Computed values

* trigonal F5KSn2 (space group #143): r²SCAN high-frequency dielectric constant 2.95, minimum optical phonon frequency at q = 0 31 cm-1, highest zone-centre phonon wavenumber with the longitudinal-optical (LO) correction 534 cm-1
* KI3Cl2 (space group P2/c): HSE calculated band gap 1.97 eV
* orthorhombic Ca3Pt (space group #63), wavelength: 633, thickness: 10: r²SCAN C* 10, solar absorptance of a flat surface 38 %, visible light transmittance of a film 10 nm thick 44 %, width of the photon-energy interval showing hyperbolic behaviour 0.00 eV, ΔR between polarizations at 633 nm 19 points, volume-normalized absorption cross-section of a small spherical particle in water, averaged over λ = 400–700 nm 44.2 μm² per μm³
* AlAsO4 (space group P2/c): r²SCAN 58.4 nm reflectivity calculated with time-dependent DFT 25.2 %, 30.4 nm reflectivity calculated with time-dependent DFT 1.08 %, TDDFT absorption depth at 58.4 nm 4.6 nm, TDDFT absorption depth at 30.4 nm 21.5 nm
* ZrGeAs (space group P4/nmm): r²SCAN phonon-limited resistivity at room temperature along the most conductive direction (r2SCAN) 14.46 uOhm cm, ratio of the largest to the smallest principal resistivity calculated with r2SCAN 6.87, r2SCAN electron-phonon resistivity at 77 K in the Ziman approximation 2.88 uOhm cm, r2SCAN phonon-limited TCR at room temperature 0.366 % per K, electron transport lifetime τtr at room temperature (Drude model, r2SCAN) 9.4 fs, Drude plasma frequency calculated with r2SCAN 5.07 eV
* tetragonal KPt2Sn2 (space group #129): r2SCAN+rVV10 magnetic moment per atom 0.00 μB per atom
* cubic CrRe2Ti (space group #225): GGA-PBE magnetic moment per atom 0.00 μB per atom
* NaLi2Au (space group Fm-3m): r²SCAN ΔEf -0.30 eV/atom
* scheelite-type NaTcO4 (space group I41/a): r2SCAN, of the electrons alone, at long wavelengths optical index n 1.747, optical birefringence 0.069
* SrHg3 (space group P63/mmc): r2SCAN, from the optical spectrum intraband plasma frequency 5.32 eV
* tetragonal NbO4Sr2 (space group #123), wavelength: 633, thickness: 10: r2SCAN+rVV10 color coordinate a* 48, CIELAB yellow-blue coordinate b* -8, C* 49, solar absorptance of a flat surface 51 %, visible light transmittance of a film 10 nm thick 97 %, width of the photon-energy interval showing hyperbolic behaviour 0.65 eV
* monoclinic LaOS (space group #12): r2SCAN+rVV10 magnetic moment per atom 0.00 μB per atom
* CsZn2Sb2 (space group I4/mmm): phonons alone in PBEsol, at 300 K electron MFP at room temperature 7.1 nm
* cubic CaGePt (space group #198): GGA-PBEsol electrical resistivity of a square nanowire 8 nm wide at room temperature 72.9 uOhm cm
* orthorhombic Al2La5Th (space group #38): r²SCAN D_calc 6.67 g/cm^3, energy relative to competing phases 39 meV/atom, E_coh 4.31 eV/atom, DOS(EF) 1.20 per eV per atom
* alpha-GeSe (space group Pnma): vdW-DF-cx ΔEf -0.23 eV/atom [experiment: formation enthalpy -0.26066 eV/atom (298.15 K)]
* 6R-CaGe2: r²SCAN magnetic moment per atom 0.00 μB per atom
* monoclinic BiIO6Th (space group #7): r2SCAN+D4 minimum optical phonon frequency at q = 0 61 cm-1, highest zone-centre phonon wavenumber with the longitudinal-optical (LO) correction 803 cm-1, smallest principal static dielectric constant 14.23
* orthorhombic BaBr5ClGa2 (space group #19): HSE calculated minimum direct energy gap 4.49 eV
* BaHSI (space group R3m): r2SCAN, of the electrons alone, at long wavelengths optical birefringence 0.054, optical index n 1.814
* Zn(ClO4)2 (space group P21/c): r2SCAN+rVV10 magnetic moment per atom 0.00 μB per atom
* tetragonal B3C2Mg2Ni2 (space group #139): GGA-PBE D_calc 3.89 g/cm^3, energy relative to competing phases 131 meV/atom, E_coh 5.33 eV/atom, DOS(EF) 0.42 per eV per atom
* trigonal Bi4SnTe7 (space group #164): rev-vdW-DF2 D_calc 7.44 g/cm^3, energy relative to competing phases 4 meV/atom
* hexagonal BaSnZn (space group #194): r²SCAN ΔEf -0.64 eV/atom